Computed values

crystal & case & functional & remark & mean Born effective charge of Sn [e] & mean Born effective charge of Zr [e] & mean Born effective charge of O [e] \\
\hline
tetragonal (P42/nmc) ZrO2 with Sn on 25% of the cation sites & stress-free, one quasi-random Zr24Sn8O64 cell & r2SCAN+rVV10 & the tetragonal cell is distorted, and is tetragonal only on average & 4.43 & 5.35 & -2.56 \\